Simulation summary

When WGaI6 [F-43m] is calculated with PET-MAD-S 1.6 (machine-learned potential), the formation energy is -0.23 eV per atom. We ran r²SCAN on Ca₂MnBiO₆ [C2/m, monoclinic] and found that its density of states within about 0.2 eV of the Fermi level is 0.187 states/eV per atom, its spin polarisation near the Fermi level is 4.20 % and its largest spin moment on one atom is 2.931 μB. When Ta₃Ir₄Ag [P4/mmm, tetragonal] is calculated with MACE-MPA-0 (machine-learned potential), the lowest optical phonon at the zone centre (negative if imaginary) is 38.10 cm⁻¹. We ran r²SCAN on Cr₃Cu [P6₃/mmc, hexagonal] and found that its density of states within about 0.2 eV of the Fermi level is 0.870 states/eV per atom. When Ru₂Cu₇ [Immm, orthorhombic] is calculated with GGA-PBEsol, the density is 9.993 g/cm³, the mean distance to the nearest neighbour is 2.485 Å, the lattice constant a is 2.622 Å, the lattice constant b is 3.580 Å, the lattice constant c is 22.91 Å and the mean distance from the Ru site to its 11 nearest neighbours is 2.592 Å. We ran HSE on ordered HgTe₀.₅S₀.₅ [P1, triclinic] and found that its calculated band gap is 1.24 eV. We ran r²SCAN on ordered AlTe₀.₅S₀.₅ [P4/mmm, tetragonal] and found that its volume is 21.5 Å³ per atom. We ran SevenNet-0 (machine-learned potential) on Pb₃CdSe₂Te₂ [R3̄m, rhombohedral] (remark: without LO-TO splitting) and found that its highest zone-center phonon frequency is 142 cm⁻¹. When ScCrB₄ [Cmmm, orthorhombic] is calculated with revTPSS (remark: doubtful: it includes the strain energy of another functional's geometry), the formation energy is -0.74 eV per atom. We ran MACE-MPA-0 (machine-learned potential) on Ti₂CrMo [P4/mmm, tetragonal] (remark: without LO-TO splitting) and found that its highest zone-center phonon frequency is 227 cm⁻¹. We ran HSE06+D3(BJ) on HfO₃ [Cmcm, orthorhombic] ((010)-plane biaxial strain: +0.5%) and found that its calculated band gap is 5.22 eV. We ran MACE-MPA-0 (machine-learned potential) on VMoMnGe [F-43m] (remark: not the ground state) and found that its volume is 13.5 Å³ per atom. We ran HSE on PbNb₆O₁₆ [Amm2, orthorhombic] (remark: doubtful) and found that its hole mass (harmonic mean over directions) is 1.796 m_e. When Pb₄GeS₂Se₃ [R3̄m, rhombohedral] is calculated with r²SCAN+rVV10 (remark: doubtful), the mean electron effective mass is 0.14 electron masses. We ran HSE on N-Nb₂O₅ ((001)-plane biaxial strain: +1%) (remark: doubtful: the result may have an error that comes from the set-up or the analysis) and found that its longest distance from O to its first shell of neighbours is 2.024 Å. When TaV₃Ir₂Co₄ [Pmc2₁, orthorhombic] is calculated with r²SCAN, the density is 12.66 g/cm³, the mean distance to the nearest neighbour is 2.379 Å, the lattice constant a is 5.701 Å, the lattice constant b is 6.636 Å and the lattice constant c is 6.615 Å.